Simulation summary

With r2SCAN shifted to the HSE06 gap, we obtain for RbGdP₄O₁₂ in P2₁/c an onset of direct absorption at 1 per μm of 7.51 eV, a calculated onset above band gap of 0.01 eV, an onset of direct absorption at 10 per μm of 9.26 eV, a direct absorption at 589 nm of 0.00 per μm and an efficiency of an ideal solar cell 0.5 μm thick by direct absorption of 0.0 %.
Calculations on Ba₆Bi₂Te₃O₁₈ in Immm with r2SCAN shifted to the HSE06 gap yield an onset of direct absorption at 1 per μm of 3.82 eV, a calculated onset above band gap of 0.66 eV, an onset of direct absorption at 10 per μm of 4.10 eV, a direct absorption at 589 nm of 0.00 per μm and an efficiency of an ideal solar cell 0.5 μm thick by direct absorption of 0.3 %.
With r2SCAN shifted to the HSE06 gap + SOC, we obtain for RbLi₂SbI₆ in R-3 an onset of direct absorption at 1 per μm of 3.06 eV, a calculated onset above band gap of 0.11 eV, an onset of direct absorption at 10 per μm of 3.06 eV, a direct absorption at 589 nm of 0.00 per μm and an efficiency of an ideal solar cell 0.5 μm thick by direct absorption of 3.7 %.
Calculations on ThV₂O₇·2H₂O in P-1 with r2SCAN shifted to the HSE06 gap yield an onset of direct absorption at 1 per μm of 4.78 eV, a calculated onset above band gap of 0.02 eV, an onset of direct absorption at 10 per μm of 5.01 eV, a direct absorption at 589 nm of 0.00 per μm and an efficiency of an ideal solar cell 0.5 μm thick by direct absorption of 0.0 %.
Calculations on Ni₂PdF₆ in P4₂/mnm with r2SCAN+U shifted to the HSE06 gap yield an onset of direct absorption at 1 per μm of 4.58 eV, a calculated onset above band gap of 0.70 eV, an onset of direct absorption at 10 per μm of 5.20 eV, a direct absorption at 589 nm of 0.00 per μm and an efficiency of an ideal solar cell 0.5 μm thick by direct absorption of 0.0 %.
With r2SCAN+rVV10 shifted to the HSE06 gap, we obtain for C₃H₅N₅O in P2₁/c an onset of direct absorption at 1 per μm of 5.05 eV, a calculated onset above band gap of 0.20 eV, an onset of direct absorption at 10 per μm of 5.43 eV, a direct absorption at 589 nm of 0.00 per μm and an efficiency of an ideal solar cell 0.5 μm thick by direct absorption of 0.0 %.
With r2SCAN+rVV10 shifted to the HSE06 gap, we obtain for LiTlAgCl₃ in P2₁/m an onset of direct absorption at 1 per μm of 4.19 eV, a calculated onset above band gap of 0.09 eV, an onset of direct absorption at 10 per μm of 4.45 eV, a direct absorption at 589 nm of 0.00 per μm and an efficiency of an ideal solar cell 0.5 μm thick by direct absorption of 0.0 %.
With r2SCAN+rVV10 shifted to the HSE06 gap, we obtain for Ba₂GdCl₇ in P2₁/c an onset of direct absorption at 1 per μm of 6.08 eV, a calculated onset above band gap of 0.11 eV, an onset of direct absorption at 10 per μm of 7.62 eV, a direct absorption at 589 nm of 0.00 per μm and an efficiency of an ideal solar cell 0.5 μm thick by direct absorption of 0.0 %.